First-principles data

PbCrO4 [P21/c], light: 405, lifetime: 1, gap: HSE06, bands: semilocal; AMSET (on r2SCAN's bands); electron mobility in the cell 5.7 cm²/Vs; hole mobility μp in the solar cell 5.0 cm²/Vs
LiGaAl₂As₂Se₂ [P-4m2], light: 520, lifetime: 1, gap: G0W0, bands: semilocal; AMSET (on r2SCAN's bands); electron mobility in the cell 435.6 cm²/Vs; hole mobility μp in the solar cell 58.7 cm²/Vs
In₃Te₄I [C2], light: sun, lifetime: 1, gap: HSE06, bands: semilocal; AMSET (on r2SCAN's bands); electron mobility in the cell 116.7 cm²/Vs; hole mobility μp in the solar cell 31.6 cm²/Vs
CdZn₃Si₄As₈ [P-4], light: 638, lifetime: 1, gap: HSE06, bands: semilocal; AMSET (on r2SCAN's bands); electron mobility in the cell 829.2 cm²/Vs; hole mobility μp in the solar cell 411.5 cm²/Vs
ZnGa4As4S [R3m]; AMSET (on r2SCAN's bands); electron mobility in the cell 3238.0 cm²/Vs; hole mobility μp in the solar cell 266.0 cm²/Vs
InGa₃N₄ [Pmn2₁]; AMSET (on r2SCAN's bands); electron mobility in the cell 1743.6 cm²/Vs; hole mobility μp in the solar cell 58.8 cm²/Vs
Cu₂InGaS₄ [I-4], light: 638, lifetime: 1, gap: HSE06, bands: semilocal; AMSET (on r2SCAN's bands); electron mobility in the cell 732.3 cm²/Vs; hole mobility μp in the solar cell 30.6 cm²/Vs
CdAlSbSe [R3m]; AMSET (on r2SCAN's bands); electron mobility in the cell 582.6 cm²/Vs; hole mobility μp in the solar cell 179.9 cm²/Vs
InSiTe₃ [R-3], light: sun, lifetime: 1, gap: HSE06, bands: semilocal; AMSET (on r2SCAN's bands); electron mobility in the cell 82.8 cm²/Vs; hole mobility μp in the solar cell 104.1 cm²/Vs
HgZn₄Se₅ [P2₁]; AMSET (on r2SCAN's bands); electron mobility in the cell 397.9 cm²/Vs; hole mobility μp in the solar cell 24.9 cm²/Vs
Ga4AsP3 [P-43m]; AMSET (on r2SCAN's bands); electron mobility in the cell 505.4 cm²/Vs; hole mobility μp in the solar cell 258.8 cm²/Vs
LiMg₂BiTe [R3m], light: sun, lifetime: 1, gap: HSE06, bands: semilocal; AMSET (on r2SCAN's bands); electron mobility in the cell 518.9 cm²/Vs; hole mobility μp in the solar cell 199.5 cm²/Vs
Bi₂Mg₁₀Te₇ [Imm2], light: 520, lifetime: 1, gap: HSE06, bands: semilocal; AMSET (on r2SCAN's bands); electron mobility in the cell 271.8 cm²/Vs; hole mobility μp in the solar cell 15.0 cm²/Vs
Ga9As8N [P1]; AMSET (on r2SCAN's bands); electron mobility in the cell 8738.6 cm²/Vs; hole mobility μp in the solar cell 358.7 cm²/Vs
LiInGe2P4 [I-4], light: 520, lifetime: 1, gap: HSE06, bands: semilocal; AMSET (on r2SCAN's bands); electron mobility in the cell 696.4 cm²/Vs; hole mobility μp in the solar cell 117.9 cm²/Vs
Ag2In2Te3S [C2]; AMSET (on r2SCAN's bands); electron mobility in the cell 968.0 cm²/Vs; hole mobility μp in the solar cell 70.7 cm²/Vs
Ir2Si3Te3 [R-3], light: 450, lifetime: 1, gap: HSE06, bands: semilocal; AMSET (on r2SCAN's bands); electron mobility in the cell 76.5 cm²/Vs; hole mobility μp in the solar cell 564.2 cm²/Vs
Pb₉TiO₁₁ [P4]; AMSET (on r2SCAN's bands); electron mobility in the cell 77.6 cm²/Vs; hole mobility μp in the solar cell 6.0 cm²/Vs
InAl₂As₃ [Imm2], light: lamp, lifetime: 1, gap: HSE06, bands: semilocal; AMSET (on r2SCAN's bands); electron mobility in the cell 1326.5 cm²/Vs; hole mobility μp in the solar cell 172.5 cm²/Vs
CdZn₄Te₅ [P2₁]; AMSET (on r2SCAN's bands); electron mobility in the cell 635.2 cm²/Vs; hole mobility μp in the solar cell 62.4 cm²/Vs
LiCuAl2Te4 [I-4], light: 450, lifetime: 1, gap: HSE06, bands: semilocal; AMSET (on r2SCAN's bands); electron mobility in the cell 253.6 cm²/Vs; hole mobility μp in the solar cell 92.6 cm²/Vs
MgCdGe₂P₄ [I-4], light: 520, lifetime: 1, gap: HSE06, bands: semilocal; AMSET (on r2SCAN's bands); electron mobility in the cell 395.6 cm²/Vs; hole mobility μp in the solar cell 221.7 cm²/Vs
Sr₄Sb₂Te [I-42d], light: 638, lifetime: 1, gap: HSE06, bands: semilocal; AMSET (on r2SCAN's bands); electron mobility in the cell 8.4 cm²/Vs; hole mobility μp in the solar cell 44.8 cm²/Vs
MgZn₂Se₃ [Imm2], light: 450, lifetime: 1, gap: HSE06, bands: semilocal; AMSET (on r2SCAN's bands); electron mobility in the cell 296.2 cm²/Vs; hole mobility μp in the solar cell 31.1 cm²/Vs